Calculated properties

When MoAlB MAB phase (Cmcm) is calculated with r2SCAN, the plasma frequency along the a axis is 4.2 eV, the plasma energy ħω_p in the b direction is 1.8 eV and the plasma frequency ω_p along c is 3.0 eV.

We ran r2SCAN on SrAu3Ge (No. 129) and found that its free-carrier plasma frequency is 5.2 eV, its root-mean-square Fermi velocity is 0.73 ×10⁶ m/s, its Fermi-level density of states g(E_F) summed over spin is 0.43 per eV per atom, its electron–phonon coupling constant λ is 1.33, its transport electron-phonon coupling constant is 1.39 and its phonon energy at 50% of the integrated transport EPC strength λ_tr is 3.1 meV.

When Ta6RhIr (No. 200) is calculated with PBEsol+SOC, the free-carrier plasma frequency is 3.5 eV, the root-mean-square Fermi velocity is 0.44 ×10⁶ m/s, the Fermi-level density of states g(E_F) summed over spin is 0.41 per eV per atom, the electron–phonon coupling constant λ is 0.28, the transport electron-phonon coupling constant is 0.29 and the phonon energy at 50% of the integrated transport EPC strength λ_tr is 15 meV.

We ran r2SCAN on TiGe (Cmcm) and found that its plasma frequency along the a axis is 2.8 eV, its plasma energy ħω_p in the b direction is 2.7 eV and its plasma frequency ω_p along c is 3.0 eV.